amorphous In-Ga-Zn oxide (In:Ga:Zn = 2:3:1), O atom (bonded to 1 Ga and 2 Zn; 3.08 Å from the defect) at an O vacancy (charge +2; the missing O was bonded to 2 In and 1 Ga; nearest metals In at 1.7 Å, Ga at 2.1 Å, In at 2.5 Å, Ga at 2.8 Å and Zn at 3.0 Å) by DFT-r2SCAN (remark: such values missed their lab check; a learned potential made the glass; includes a lasting rearrangement of the glass) → ¹⁷O quadrupolar coupling constant C_Q 6.69 MHz, asymmetry parameter of the nuclear quadrupole interaction 0.67
a-InGaO (In:Ga = 1:1), O atom (bonded to 3 In and 1 Ga; 2.87 Å from the defect) at an O vacancy holding one H (charge +1; as H on metal; the missing O was bonded to 1 In and 2 Ga; nearest metals Ga at 1.6 Å, In at 2.2 Å, Ga at 2.8 Å, In at 3.4 Å and Ga at 3.6 Å) by HSE06 on r2SCAN geometries (remark: such values missed their lab check; a learned potential made the glass; includes a lasting rearrangement of the glass) → ¹⁷O quadrupolar coupling constant C_Q -3.07 MHz
amorphous In-Ga-Zn oxide (In:Ga:Zn = 2:1:3), O atom (bonded to 1 In and 3 Zn at 1.95 to 2.25 Å), defect-free, quenched sample 7 by r2SCAN with semicore states (remark: such values missed their lab check; a learned potential made the glass) → ¹⁷O quadrupolar coupling constant C_Q 2.06 MHz
amorphous In-Zn oxide (In:Zn = 2:1), O atom (bonded to 3 In and 1 Zn; 2.58 Å from the defect) at interstitial H (charge -1; as a hydroxyl; nearest metals Zn at 2.5 Å, Zn at 2.6 Å, In at 2.7 Å, In at 2.8 Å and In at 2.9 Å) by HSE06 on r2SCAN geometries (remark: such values missed their lab check; a learned potential made the glass; metals trap two of the electrons, and in HSE06 such forms are almost never as stable as charge +1; includes a lasting rearrangement of the glass) → ¹⁷O quadrupolar coupling constant C_Q 3.57 MHz
amorphous phase of In-Ga-Zn-O with 1:4:1 cation stoichiometry, O atom (bonded to 2 Ga and 1 Zn; 2.66 Å from the defect) at an O vacancy (charge 0; the missing O was bonded to 2 Ga and 1 Zn; nearest metals Ga at 1.6 Å, Zn at 1.7 Å, Ga at 2.2 Å, Ga at 2.6 Å and In at 3.3 Å) by LAK on r2SCAN geometries (remark: such values missed their lab check; a learned potential made the glass) → ¹⁷O quadrupolar coupling constant C_Q 5.24 MHz
amorphous In-Ga oxide (In:Ga = 1:5), O atom (bonded to 3 Ga; 2.83 Å from the defect) at an O vacancy holding two H (charge 0; as two H on metals; the missing O was bonded to 3 Ga; nearest metals Ga at 2.0 Å, Ga at 2.1 Å, Ga at 2.5 Å, Ga at 3.4 Å and In at 3.5 Å) by HSE06 on r2SCAN geometries (remark: such values missed their lab check; a learned potential made the glass) → ¹⁷O quadrupolar coupling constant C_Q 5.09 MHz
a-InGaO (In:Ga = 3:1), O atom (bonded to 2 In and 1 Ga; to 3 In and 1 Ga without the defect; 2.55 Å from the defect) at interstitial H (charge -1; as H on metal; nearest metals In at 1.8 Å, In at 2.0 Å, Ga at 2.9 Å, In at 3.1 Å and In at 3.3 Å) by HSE06 on r2SCAN geometries (remark: such values missed their lab check; a learned potential made the glass; usually not the lowest form at this charge) → ¹⁷O quadrupolar coupling constant C_Q -3.06 MHz
amorphous In₂O₃, O atom (bonded to 4 In; 2.74 Å from the defect) at interstitial H (charge -1; as H on metal; nearest metals In at 1.8 Å, In at 2.0 Å, In at 3.1 Å, In at 3.2 Å and In at 3.2 Å) by LAK on r2SCAN geometries (remark: such values missed their lab check; a learned potential made the glass; usually not the lowest form at this charge) → ¹⁷O quadrupolar coupling constant C_Q 2.59 MHz
a-InZnO (In:Zn = 1:1), O atom (bonded to 2 In and 2 Zn; 2.61 Å from the defect) at an O vacancy with one H 3.4 Å away (charge -1; as H on metal; the missing O was bonded to 3 In and 1 Zn; the metals nearest to the vacant site are Zn at 1.6 Å, In at 1.9 Å, In at 1.9 Å, In at 2.8 Å and In at 3.4 Å) by DFT-r2SCAN (remark: such values missed their lab check; a learned potential made the glass; it may ionize in a larger cell; metals trap two of the electrons, and in HSE06 such forms are almost never as stable as charge +1; the sign means little, as η is near 1) → ¹⁷O quadrupolar coupling constant C_Q -2.95 MHz, asymmetry parameter of the nuclear quadrupole interaction 0.97
amorphous phase of In-Ga-Zn-O with 3:1:1 cation stoichiometry, O atom (bonded to 3 In and 1 Zn; 2.97 Å from the defect) at an O vacancy (charge 0; the missing O was bonded to 2 In and 1 Ga; nearest metals In at 1.4 Å, Ga at 1.8 Å, In at 2.9 Å, In at 3.3 Å and Zn at 3.5 Å) by LAK on r2SCAN geometries (remark: such values missed their lab check; a learned potential made the glass; includes a lasting rearrangement of the glass) → ¹⁷O quadrupolar coupling constant C_Q -3.49 MHz
amorphous In-Ga-Zn oxide (In:Ga:Zn = 1:3:6), O atom (bonded to 1 In and 3 Zn; 2.78 Å from the defect) at an O vacancy holding one H (charge +1; as H on metal; the missing O was bonded to 1 Ga and 3 Zn; nearest metals Ga at 1.8 Å, Zn at 2.0 Å, Zn at 2.3 Å, Zn at 2.8 Å and Ga at 3.4 Å) by LAK on r2SCAN geometries (remark: such values missed their lab check; a learned potential made the glass) → ¹⁷O quadrupolar coupling constant C_Q -1.53 MHz
a-GaZnO (Ga:Zn = 1:1), O atom (bonded to 2 Ga and 2 Zn at 1.88 to 2.03 Å), pristine, quenched model 3 by LAK on r2SCAN geometries (remark: such values missed their lab check; a learned potential made the glass) → ¹⁷O quadrupolar coupling constant C_Q 1.39 MHz